Crystal; Case; Theory; Remark; lg of the substrate-to-substrate uptake rate ratio, Cu(111) divided by ZrO2, T = 150 °C
bare Cu(111) versus hydroxylated monoclinic ZrO2(-111), with 4.5 bridging OH per nm²; "initial uptake of tetrakis(dimethylamido)zirconium after the inhibitor (dimethylamino)trimethylsilane (100 Pa; a full layer wherever it stays), precursor at 10 Pa"; transition-state theory on r2SCAN+rVV10 (no better than guessing on published processes); "this method missed its lab check on sticking probabilities; first steps on ideal surfaces, not a film's selectivity; this approach missed its lab check on selectivity"; 45.6